Simulation summary

titanium niobium nitride (Ti₄NbN₄) in Cm by r²SCAN -> modulus of rigidity (G) 143 GPa, Young's modulus E 360 GPa
scandium titanium hydride (ScTiH₃) in P4/nmm, start: r²SCAN by G₀W₀@r2SCAN -> hot-electron lifetime at 2 eV (G0W0) 3.7 fs, hot-electron inelastic mean free path at 2 eV calculated with G0W0 0.9 nm, τ_h at 2 eV (G₀W₀) 1.6 fs, inelastic mean free path (IMFP) of 2 eV holes from G₀W₀ 0.6 nm, hot-electron inelastic mean free path at 5 eV calculated with G0W0 0.3 nm
indium aluminum arsenide (InAl₃As₄) in I4̄2m by r2SCAN+rVV10 -> formation energy from the elements -0.54 eV/atom
Be5CN2 in P63mc by HSE06 -> calculated energy band gap 2.74 eV
ZnCuYAsP in P3m1 by HSE06 -> calculated minimum direct band gap 1.33 eV
Ba5AgV3O12 in P63/m by r2SCAN+U -> calculated energy band gap 1.23 eV
ZnBeO2 in I-42d, temperature: 300, mass of: Be, mass: 65.4 by Boltzmann equation in r2SCAN, with Be's mass set to 65.4 -> orientation-averaged phonon thermal conductivity at 300 K from the Boltzmann transport equation using r²SCAN and a modified mass for one element 29.79 W m⁻¹ K⁻¹, largest eigenvalue of κ_lat (r2SCAN, phonon BTE, T = 300 K, one element's mass altered) 31.68 W m⁻¹ K⁻¹, smallest principal component of the lattice thermal conductivity tensor at 300 K from the Boltzmann transport equation with r²SCAN and a modified mass for one element 26.00 W m⁻¹ K⁻¹, κ_L,max/κ_L,min at 300 K (r²SCAN, BTE, mass of one element modified) 1.22, r2SCAN BTE isotope-pure κ_ph at T = 300 K, averaged over directions, with one element assigned a different mass 31.08 W m⁻¹ K⁻¹, r²SCAN BTE mode-averaged phonon linewidth normalized by frequency at 300 K with mass substitution on one element 1.21 %
BNTe₃ in P321 by r2SCAN+rVV10 -> formation energy from the elements -0.50 eV/atom
CoAsS in Pmn2₁ by HSE06 -> calculated energy band gap 0.81 eV [lab value: CoAsS (cobaltite, Pca21): band gap = 0.6 eV (298 K)]
Zr2Zn in I4/mmm by PBEsol -> formation energy from the elements -0.18 eV/atom
Mg5Al6O14 in P-1 by r²SCAN -> modulus of rigidity (G) 114 GPa, Young's modulus E 285 GPa
hafnium tin oxide (HfSnO₃) in R3̄ by r²SCAN -> density ρ 6.36 g/cc, energy relative to competing phases 119 meV/atom, crystal binding energy relative to isolated atoms 6.35 eV/atom
C40 Al₂W(213̄1) surface by r²SCAN -> surface energy 1.88 J m⁻²
rhenium ruthenium osmium boride (ReRuOsB₆) in Amm2, (102) facet by r²SCAN -> surface energy 3.04 J m⁻²
intermetallic NbW₂(114) surface in I4/mmm by r²SCAN -> surface energy 3.38 J m⁻²
CrAgP₂S₆ in P312 by r²SCAN -> net magnetic moment μ 0.30 Bohr magnetons per atom